zincblende InSb (No. 216), Pb(In) center / HSE (remark: this method missed its lab check) / highest stable charge state 1 e / lowest stable charge state q 0.00 e
Si–O bond cleavage in SiF₃-OSi(OH)₃ (a cluster model of SiO₂) by HF in aqueous solution, no extra explicit H2O, [etchant] = 1 M, associative mechanism / LC-ωPBE-D3(BJ)/SMD//B3LYP-D4 (remark: this method missed its lab check) / free energy of the pre-reaction complex with respect to the isolated reactants at 25 °C 10.1 kJ mol⁻¹ / Gibbs free energy of the first transition state (Si-F bond formation and H transfer) relative to the separated reactants at 25 °C 101.6 kJ mol⁻¹ / Gibbs free energy of the intermediate (adduct) relative to the separated reactants at 25 °C 19.2 kJ mol⁻¹ / ΔG(separated reactants → product complex) at 25 °C 23.4 kJ mol⁻¹
gaseous 4-CF3C6H4NH2, name: 4-(trifluoromethyl)aniline / binary-encounter-Bethe (BEB) theory on G0W0 levels//ωB97X-D3(BJ) (remark: not checked against measurements) / total electron ionization cross section at 70 eV 20.1 Å² / total electron ionization cross section at 100 eV 20.2 Å² / total electron ionization cross section at 200 eV 16.9 Å² / total electron ionization cross section at 500 eV 10.4 Å² / total electron ionization cross section at 1000 eV 6.43 Å²
vapor-phase ligand metathesis of SnH₂(CH₃)₂ with SiH₄ giving SnH₃(CH₃) and SiH₃CH₃ / transition-state theory with Eckart tunneling on ωB97M-V//ωB97X-D3(BJ) (remark: not checked against measurements) / log10 of the high-pressure-limit rate constant (cm³ molecule⁻¹ s⁻¹) at 100 °C -50.7 / log10 of the high-pressure-limit rate constant (cm³ molecule⁻¹ s⁻¹) at 200 °C -42.7 / log10 of the high-pressure-limit rate constant (cm³ molecule⁻¹ s⁻¹) at 300 °C -37.5 / log10 of the high-pressure-limit rate constant (cm³ molecule⁻¹ s⁻¹) at 400 °C -33.8